Calculated properties

| compound | space group | functional | remark | enthalpy of mixing ΔH_mix from the F-43m end members SiGe and SiC [meV/atom] |
|---|---|---|---|---|
| Si2GeC | P-4m2 | PW91 | doubtful: it includes the strain energy of another functional's geometry | 430.6 |